Computed values

Compound & Space group & Functional & Result \\
\hline
Li$_{2}$PbGeSe$_{4}$ & #121 & DFT-PBEsol & min. optical phonon freq. at Γ (imag. as negative) 18.59 cm⁻¹; average ε$_{∞}$ 9.981; mean long-wavelength refractive index 3.159 \\
HoBi$_{2}$O$_{4}$Cl & #123 & DFT (r2SCAN) & formation energy per atom -2.27 eV atom⁻¹ \\